First-principles data

[r2SCAN+U] FrFe2Cl7 [#11]: ρ = 3.45 g/cc, energy above the convex hull of competing phases = 22 meV per atom
[r2SCAN] Sc2ZrTaN5 [#8]: ρ = 6.29 g/cc, energy above the convex hull of competing phases = 66 meV per atom, cohesion energy = 6.83 eV atom⁻¹
[r2SCAN] CoSn2Si2 [P-3]: ρ = 5.71 g/cc, energy above the convex hull of competing phases = 95 meV per atom, cohesion energy = 4.26 eV atom⁻¹, electronic DOS g(EF) = 0.29 per eV per atom
[r2SCAN] SrSnO [#11]: ρ = 5.12 g/cc, energy above the convex hull of competing phases = 62 meV per atom, cohesion energy = 4.55 eV atom⁻¹, electronic DOS g(EF) = 0.03 per eV per atom
[r2SCAN+rVV10] UReO6 [P21/c]: ρ = 6.96 g/cc, energy above the convex hull of competing phases = 32 meV per atom, cohesion energy = 6.36 eV atom⁻¹
[r2SCAN+rVV10] YAl4N5 [#29]: ρ = 3.89 g/cc, energy above the convex hull of competing phases = 41 meV per atom, cohesion energy = 6.04 eV atom⁻¹
[r2SCAN+rVV10] MgSb4Te4 [#164]: ρ = 6.07 g/cc, energy above the convex hull of competing phases = 26 meV per atom, cohesion energy = 2.83 eV atom⁻¹, electronic DOS g(EF) = 0.02 per eV per atom
[r2SCAN+U] Mg2FeGaMo2O8 [Pmma]: ρ = 5.28 g/cc, energy above the convex hull of competing phases = -2 meV per atom
[r2SCAN] CaSeO4 [#15]: ρ = 4.60 g/cc, energy above the convex hull of competing phases = 320 meV per atom, cohesion energy = 4.16 eV atom⁻¹ [experimental value: CaSeO4 (tetragonal, I41/a): density = 3.93 g/cm³]
[r2SCAN] Ba3MoTc2O9 [#194]: ρ = 6.91 g/cc, energy above the convex hull of competing phases = 15 meV per atom, cohesion energy = 5.82 eV atom⁻¹, electronic DOS g(EF) = 0.14 per eV per atom
[r2SCAN] LaHf4Mo2 [C2/m]: ρ = 11.33 g/cc, energy above the convex hull of competing phases = 69 meV per atom, cohesion energy = 5.81 eV atom⁻¹, electronic DOS g(EF) = 0.93 per eV per atom
[r2SCAN] GeMoO4 [#13]: ρ = 6.42 g/cc, cohesion energy = 5.38 eV atom⁻¹
[r2SCAN+rVV10] ScHg2Sn [#139]: ρ = 10.70 g/cc, cohesion energy = 2.61 eV atom⁻¹, electronic DOS g(EF) = 0.47 per eV per atom
[r2SCAN] SrScO [#13]: ρ = 3.07 g/cc, energy above the convex hull of competing phases = 47 meV per atom, cohesion energy = 4.98 eV atom⁻¹, electronic DOS g(EF) = 0.37 per eV per atom
[r2SCAN+rVV10] Pt2SnSe2 [#194], non-spin-polarized: ρ = 10.92 g/cc, cohesion energy = 4.59 eV atom⁻¹, electronic DOS g(EF) = 0.60 per eV per atom
[r2SCAN] Cs2AgAu [I41/amd]: ρ = 4.63 g/cc, cohesion energy = 1.98 eV atom⁻¹